According to LDA on rescaled PBEsol geometries, the step along [-12-10] on the (10-10) surface of Ru (P63/mmc) (unreconstructed, terrace ending in a close pair of planes, one layer high, from the vicinal (30-31) surface with terraces 12.7 Å wide, lowest-energy edge termination in PBEsol, whose least coordinated atom is Ru with 8 neighbours) (remark: the same calculation in r2SCAN+rVV10 missed its lab check) has a step formation energy E_step per unit cell along the step of 282 meV and a formation energy per unit length of step edge of 105.4 meV/Å.

According to GGA-PBEsol, the [1-10] step on the (110) surface of NiAl (Pm-3m) (unreconstructed single-layer step, vicinal (4 4 -1) surface, terrace width 11.4 Å, second most stable edge termination in PBEsol at mid-range chemical potentials, lowest-coordinated atom Ni (CN 7), deficit of 0.5 Al atoms per period relative to bulk and terraces) (remark: the same calculation in r2SCAN+rVV10 missed its lab check) has a step formation energy per period at chemical potentials midway between the elemental limits of 897 meV, a step energy per unit length at chemical potentials midway between the pure-element limits of 221.5 meV/Å, a step energy per repeat unit under Ni-rich conditions (Δμ_Ni = 0 relative to elemental Ni) of 557 meV and a step energy per repeat unit under Al-rich conditions (Δμ_Al = 0 relative to elemental Al) of 1237 meV.

At the r2SCAN+rVV10 on rescaled PBEsol geometries level, the [11-2]-oriented open step edge on the (111) face of Ir (Fm-3m) (no reconstruction, monolayer-high, from the (132) vicinal surface with 5.4 Å wide terraces) (remark: this method missed its lab check) shows a step formation energy E_step per unit cell along the step of 1466 meV and a formation energy per unit length of step edge of 311.1 meV/Å.

According to LDA on rescaled PBEsol geometries, the [001] step on the (110) surface of Mo (Im-3m) (no reconstruction, monolayer-high, from the (310) vicinal surface with 4.4 Å wide terraces) (remark: the same calculation in r2SCAN+rVV10 missed its lab check) has a step formation energy E_step per unit cell along the step of 663 meV and a formation energy per unit length of step edge of 213.0 meV/Å.

According to GGA-PBEsol, B-steps, running along a close-packed direction with triangular microfacets, on the (111) surface of NiSi2 (fluorite structure, unreconstructed, full Si-Ni-Si trilayer termination, stoichiometric single-layer step on vicinal (221), terrace width 11.0 Å, most stable edge in PBEsol at midpoint chemical potentials, lowest-coordinated edge atom 6-fold Ni) (remark: the same calculation in r2SCAN+rVV10 missed its lab check) has a step formation energy E_step per unit cell along the step of 371 meV and a formation energy per unit length of step edge of 97.2 meV/Å.

According to LDA on rescaled PBEsol geometries, the [11-2]-oriented open step edge on the (111) face of CoSi2 (unreconstructed fluorite lattice, single-height step modelled by a stepped (375) surface, terraces 9.4 Å across capped by a whole Si-Co-Si triple layer, third most favourable edge in PBEsol with chemical potentials halfway between their limits, 4-coordinate Co as the most undercoordinated atom, 1 Si atom missing per repeat compared with the bulk and terraces) (remark: the same calculation in r2SCAN+rVV10 missed its lab check) has a step formation energy per period at chemical potentials midway between the elemental limits of 2343 meV, a step energy per unit length at chemical potentials midway between the pure-element limits of 361.9 meV/Å, a step energy per repeat unit under Co-rich conditions (Δμ_Co = 0 relative to elemental Co) of 1882 meV and a step energy per repeat unit under Si-rich conditions (Δμ_Si = 0 relative to elemental Si) of 2805 meV.

At the r2SCAN+rVV10 on rescaled PBEsol geometries level, the [11-2]-oriented open step edge on the (111) face of Cu (Fm-3m) (no reconstruction, monolayer-high, from the (132) vicinal surface with 5.0 Å wide terraces) (remark: this method missed its lab check) shows a step formation energy E_step per unit cell along the step of 652 meV and a formation energy per unit length of step edge of 149.0 meV/Å.

At the GGA-PBEsol level, the [11-2]-oriented open step edge on the (111) face of Al3Sc (L12 structure, unreconstructed, one layer high, from the vicinal (132) surface with terraces 5.8 Å wide, second lowest-energy edge termination in PBEsol at midway chemical potentials, whose least coordinated atom is Al with 6 neighbours, with 0.33 fewer Sc atoms per period than the crystal and its terraces would have) (remark: the same calculation in r2SCAN+rVV10 missed its lab check) shows a step formation energy per period at chemical potentials midway between the elemental limits of 1600 meV, a step energy per unit length at chemical potentials midway between the pure-element limits of 160.3 meV/Å, a step energy per repeat unit under Al-rich conditions (Δμ_Al = 0 relative to elemental Al) of 1286 meV and a step energy per repeat unit under Sc-rich conditions (Δμ_Sc = 0 relative to elemental Sc) of 1913 meV.